DFT results

DFT (PBEsol) predicts that BiBa2Cl (R-3m) has a lowest optical phonon at the zone centre (negative if imaginary) of 70.24 cm⁻¹.

PET-OMat-S+D3(BJ) (machine-learned potential) predicts that TiSnBr6 (C2/m) has a lowest optical phonon at the zone centre (negative if imaginary) of -29.86 cm⁻¹.

PET-MAD-S 1.6 (machine-learned potential) gives HfAg3LiTe4 (P-43m) a lowest optical phonon at the zone centre (negative if imaginary) of 33.36 cm⁻¹.

HSE06 hybrid DFT predicts that Cr2SnC (R3m) has a lowest optical phonon at the zone centre (negative if imaginary) of 89.34 cm⁻¹.

PET-MAD-S 1.6 (machine-learned potential) predicts that AlIn7As2Sb6 (Pm) has a lowest optical phonon at the zone centre (negative if imaginary) of 36.81 cm⁻¹.

MACE-MPA-0+D3(BJ) (machine-learned potential) gives NbOI2 (C2/m) a lowest optical phonon at the zone centre (negative if imaginary) of -42.69 cm⁻¹.

HSE06 hybrid DFT gives Ag2Sc3 (I4/mmm) a lowest optical phonon at the zone centre (negative if imaginary) of 84.89 cm⁻¹.

PET-OMat-S (machine-learned potential) predicts that Al5NAs2P2 (R3m) has a lowest optical phonon at the zone centre (negative if imaginary) of 53.01 cm⁻¹.